DFT results

Task: estimate the r2SCAN with spin-orbit coupling, by independent particles and with the shift to HSE06's gap, where absorption reaches 1 per μm result for LaTa3W2MoS12 in P21/m (gap: HSE06, wavelength: 343, thickness: 500).
Answer: photon energy at which absorption reaches 1 per μm with spin-orbit coupling 1.56 eV

Task: estimate the r2SCAN with spin-orbit coupling, by independent particles and with the shift to HSE06's gap, where absorption reaches 1 per μm result for wurtzite BeTe (gap: HSE06, wavelength: 498, thickness: 500) (remark: by direct transitions alone, 1.24 eV above the indirect gap).
Answer: photon energy at which absorption reaches 1 per μm with spin-orbit coupling 3.83 eV